We ran DFT-PBEsol on a neutral Ga antisite on the P site (site 2 of 2) in Ga$_2$PAs (R3m, rhombohedral) (32-site supercell) (remark: doubtful) and found that its net spin magnetic moment per cell is 0.123 Bohr magnetons and its largest local magnetic moment (spin contribution) is 0.016 Bohr magnetons.
We ran DFT-r2SCAN on the (001) facet of NbPS (Immm, orthorhombic) (film thickness 18.0 Å) (remark: doubtful: it includes the strain energy of another functional's geometry) and found that its surface formation energy is 1.4 J/m2.
We ran rSCAN on GaAl$_3$Sc$_4$O$_{12}$ (R3, rhombohedral) (remark: doubtful: it includes the strain energy of another functional's geometry) and found that its E$_f$ is -3.4 eV per atom.
We ran DFT-PBE on AlScY$_6$N$_8$ (C2/m, monoclinic) and found that its theoretical largest energy gap near the Fermi level is 0.204 eV and its theoretical energy gap between occupied and unoccupied states is 0.204 eV.